Calculated properties

[r2SCAN] Mn2Fe2Ge2N (No. 12) (remark: doubtful: it includes the strain energy of another functional's geometry): E_form = 0.12 eV/atom
[HSE06] Al8GaSi (No. 1): E_form = 0.07 eV/atom
[HSE06] AgAuIn2S4 (P2221) (remark: doubtful: it includes the strain energy of another functional's geometry): E_form = -0.44 eV/atom
[r2SCAN+rVV10] Ti2Ir3Ni2Al3 (No. 99) (remark: doubtful: it includes the strain energy of another functional's geometry): E_form = -0.85 eV/atom
[r2SCAN] Ba3CaGe2O8 (No. 164): E_form = -2.78 eV/atom
[r2SCAN] Ca3Al3Sn2TaO14 (No. 150): E_form = -2.86 eV/atom
[WC] LaBiCu2O4 (No. 164): E_form = -1.57 eV/atom
[PBEsol] Ag4Ir5 (No. 139): E_form = 0.10 eV/atom
[SevenNet-0 (machine-learned potential)] AgCu7 (P-6m2): E_form = 0.25 eV/atom
[MS-PBEl] Fe6BSi2 (P-62m) (remark: doubtful: it includes the strain energy of another functional's geometry): E_form = -0.32 eV/atom
[r2SCAN+D3(BJ)] AgAuS (No. 15): E_form = -0.08 eV/atom
[MS2] CaAu4P2 (No. 65) (remark: doubtful: it includes the strain energy of another functional's geometry): E_form = -0.26 eV/atom
[optB88-vdW] Ga5InP4Sb2 (No. 156): E_form = -0.23 eV/atom
[r2SCAN] Li4HF3 (Pm-3m): E_form = -2.53 eV/atom
[rSCAN] V2Si (No. 139): E_form = -0.46 eV/atom
[WC] Li6AsBi (No. 187): E_form = -0.62 eV/atom